Calculated properties

Within DFT (r2SCAN), monoclinic ScZr$_5$P$_6$ (C2/m) is found to have an avg. Bader charge (Sc) of 1.65 e, an avg. Bader charge (Zr) of 1.77 e and an avg. Bader charge (P) of -1.75 e.

Within DFT (r2SCAN), orthorhombic Y$_6$Rh$_2$Sn (Immm) is found to have an avg. Bader charge (Y) of 1.19 e, an avg. Bader charge (Rh) of -2.42 e and an avg. Bader charge (Sn) of -2.28 e.

Within r2SCAN+U+rVV10, monoclinic RbWBr$_6$ (C2/c) is found to have an avg. Bader charge (Rb) of 0.87 e, an avg. Bader charge (W) of 2.01 e and an avg. Bader charge (Br) of -0.48 e.

rhombohedral MgZrN$_2$ (R-3m) was studied in DFT (r2SCAN), where its avg. Bader charge (Mg) equals 1.72 e, its avg. Bader charge (Zr) equals 2.32 e and its avg. Bader charge (N) equals -2.02 e.

Lu2Ir2O7 (Fd-3m) was studied in DFT (r2SCAN), where its avg. Bader charge (Lu) equals 2.25 e, its avg. Bader charge (Ir) equals 1.81 e and its avg. Bader charge (O) equals -1.16 e.

Within r2SCAN+rVV10, Cs2SnP2 (Ibam) is found to have an avg. Bader charge (Cs) of 0.75 e, an avg. Bader charge (Sn) of 0.91 e and an avg. Bader charge (P) of -1.21 e.

Within DFT (r2SCAN), hexagonal TiNiB$_4$ (P6/mmm) is found to have an avg. Bader charge (Ti) of 1.56 e, an avg. Bader charge (Ni) of 0.44 e and an avg. Bader charge (B) of -0.50 e.

triclinic Rb$_4$ZrO$_4$ (P-1) was studied in DFT (r2SCAN), where its avg. Bader charge (Rb) equals 0.82 e, its avg. Bader charge (Zr) equals 2.39 e and its avg. Bader charge (O) equals -1.42 e.

tetragonal YZrRh$_2$ (P4/mmm) was studied in DFT (r2SCAN), where its avg. Bader charge (Y) equals 1.60 e, its avg. Bader charge (Zr) equals 1.64 e and its avg. Bader charge (Rh) equals -1.62 e.

Within DFT (r2SCAN), orthorhombic ScZr$_2$Ni$_4$Ge$_4$ (Immm) is found to have an avg. Bader charge (Sc) of 1.55 e, an avg. Bader charge (Zr) of 1.62 e, an avg. Bader charge (Ni) of -0.42 e and an avg. Bader charge (Ge) of -0.78 e.

monoclinic CoRhS$_4$ (P2$_1$/c) was studied in DFT (r2SCAN), where its avg. Bader charge (Co) equals 0.75 e, its avg. Bader charge (Rh) equals 0.54 e and its avg. Bader charge (S) equals -0.32 e.

orthorhombic La$_2$Zn$_3$In$_5$ (Ibam) was studied in DFT (r2SCAN), where its avg. Bader charge (La) equals 1.44 e, its avg. Bader charge (Zn) equals -0.34 e and its avg. Bader charge (In) equals -0.37 e.

monoclinic Sr$_2$Bi$_2$O$_5$ (P2$_1$/c) was studied in DFT (r2SCAN), where its avg. Bader charge (Sr) equals 1.61 e, its avg. Bader charge (Bi) equals 1.72 e and its avg. Bader charge (O) equals -1.33 e.

rhombohedral CrHf$_3$Se$_6$ (R-3) was studied in DFT (r2SCAN), where its avg. Bader charge (Cr) equals 1.04 e, its avg. Bader charge (Hf) equals 1.95 e and its avg. Bader charge (Se) equals -1.15 e.

Within DFT (r2SCAN), BaCaCuSi3 (Fmmm, no. 69) is found to have an avg. Bader charge (Ba) of 1.21 e, an avg. Bader charge (Ca) of 1.42 e, an avg. Bader charge (Cu) of -0.44 e and an avg. Bader charge (Si) of -0.73 e.

Sr6Ca2CoFe7O24 (Cmm2) was studied in r2SCAN+U, where its avg. Bader charge (Sr) equals 1.63 e, its avg. Bader charge (Ca) equals 1.65 e, its avg. Bader charge (Co) equals 1.77 e, its avg. Bader charge (Fe) equals 1.97 e and its avg. Bader charge (O) equals -1.19 e.

Within r2SCAN+rVV10, Cs6UO6 (R-3) is found to have an avg. Bader charge (Cs) of 0.79 e, an avg. Bader charge (U) of 2.89 e and an avg. Bader charge (O) of -1.27 e.

monoclinic Y$_2$AuGa (P2$_1$/m) was studied in DFT (r2SCAN), where its avg. Bader charge (Y) equals 1.68 e, its avg. Bader charge (Au) equals -1.97 e and its avg. Bader charge (Ga) equals -1.40 e.

tetragonal Ti$_3$Ru$_4$Zn (P4/mmm) was studied in DFT (r2SCAN), where its avg. Bader charge (Ti) equals 1.45 e, its avg. Bader charge (Ru) equals -1.14 e and its avg. Bader charge (Zn) equals 0.24 e.

triclinic C$_{14}$H$_{18}$Br$_2$N$_2$ (P1) was studied in r2SCAN+rVV10, where its avg. Bader charge (C) equals 0.12 e, its avg. Bader charge (H) equals 0.13 e, its avg. Bader charge (N) equals -1.24 e and its avg. Bader charge (Br) equals -0.74 e.

Within r2SCAN+rVV10, Pb2PuCl8 (C2/m) is found to have an avg. Bader charge (Pb) of 1.38 e, an avg. Bader charge (Pu) of 2.26 e and an avg. Bader charge (Cl) of -0.63 e.

Within r2SCAN+U, rhombohedral CoRh$_2$GeO$_6$ (R3) is found to have an avg. Bader charge (Co) of 1.43 e, an avg. Bader charge (Rh) of 1.37 e, an avg. Bader charge (Ge) of 2.47 e and an avg. Bader charge (O) of -1.11 e.

Ca3WO6 (R-3) was studied in DFT (r2SCAN), where its avg. Bader charge (Ca) equals 1.60 e, its avg. Bader charge (W) equals 3.15 e and its avg. Bader charge (O) equals -1.32 e.

Within DFT (r2SCAN), KLa2OsO6 (P21/c) is found to have an avg. Bader charge (K) of 0.81 e, an avg. Bader charge (La) of 2.16 e, an avg. Bader charge (Os) of 2.31 e and an avg. Bader charge (O) of -1.24 e.

monoclinic Rb$_2$NbF$_7$ (C2/c) was studied in DFT (r2SCAN), where its avg. Bader charge (Rb) equals 0.93 e, its avg. Bader charge (Nb) equals 3.15 e and its avg. Bader charge (F) equals -0.72 e.

orthorhombic RuB$_4$ (Pmmn) was studied in DFT (r2SCAN), where its avg. Bader charge (Ru) equals 0.09 e and its avg. Bader charge (B) equals -0.02 e.

tetragonal SrNi$_2$Sn$_2$O$_7$ (I4/mmm) was studied in r2SCAN+U, where its avg. Bader charge (Sr) equals 1.66 e, its avg. Bader charge (Ni) equals 1.30 e, its avg. Bader charge (Sn) equals 2.61 e and its avg. Bader charge (O) equals -1.35 e.

Within DFT (r2SCAN), LaMgAg4Al2 (R-3m) is found to have an avg. Bader charge (La) of 1.53 e, an avg. Bader charge (Mg) of 1.58 e, an avg. Bader charge (Ag) of -1.17 e and an avg. Bader charge (Al) of 0.78 e.

tetragonal Ti$_2$FeNiIr$_2$In$_2$ (P-4m2) was studied in DFT (r2SCAN), where its avg. Bader charge (Ti) equals 1.46 e, its avg. Bader charge (Fe) equals -0.10 e, its avg. Bader charge (Ni) equals -0.37 e, its avg. Bader charge (Ir) equals -1.67 e and its avg. Bader charge (In) equals 0.44 e.

L10 NiCu was studied in DFT (r2SCAN), where its avg. Bader charge (Ni) equals -0.04 e and its avg. Bader charge (Cu) equals 0.04 e.

Within DFT (r2SCAN), orthorhombic Ta$_4$Ge$_2$C (Pbam) is found to have an avg. Bader charge (Ta) of 1.03 e, an avg. Bader charge (Ge) of -1.05 e and an avg. Bader charge (C) of -2.02 e.

Mg6Pd2Zn (P-3m1) was studied in DFT (r2SCAN), where its avg. Bader charge (Mg) equals 1.45 e, its avg. Bader charge (Pd) equals -3.58 e and its avg. Bader charge (Zn) equals -1.55 e.